{"formula": "orthorhombic YRhGa", "sg": "No. 62", "case": "r2SCAN structure, axes b < a < c", "xc": "DFT (PBEsol)", "specific Sharvin conductance, (111) plane [×10¹⁵ S/m²]": 0.574}
{"formula": "orthorhombic NbNiB", "sg": "No. 63", "case": "r2SCAN structure, axes c < a < b", "xc": "LAK", "specific Sharvin conductance, (111) plane [×10¹⁵ S/m²]": 0.513}
{"formula": "tetragonal Ti2Cu", "sg": "No. 139", "case": "r2SCAN structure", "xc": "DFT (PBEsol)", "specific Sharvin conductance, (001) plane [×10¹⁵ S/m²]": 0.446, "specific Sharvin conductance, (100) plane [×10¹⁵ S/m²]": 0.505, "specific Sharvin conductance, (110) plane [×10¹⁵ S/m²]": 0.483, "specific Sharvin conductance, (101) plane [×10¹⁵ S/m²]": 0.499, "specific Sharvin conductance, (111) plane [×10¹⁵ S/m²]": 0.485}
{"formula": "T2-molybdenum borosilicide", "case": "r2SCAN structure", "xc": "LAK", "specific Sharvin conductance, (001) plane [×10¹⁵ S/m²]": 0.784, "specific Sharvin conductance, (100) plane [×10¹⁵ S/m²]": 0.667, "specific Sharvin conductance, (110) plane [×10¹⁵ S/m²]": 0.675, "specific Sharvin conductance, (101) plane [×10¹⁵ S/m²]": 0.728, "specific Sharvin conductance, (111) plane [×10¹⁵ S/m²]": 0.712}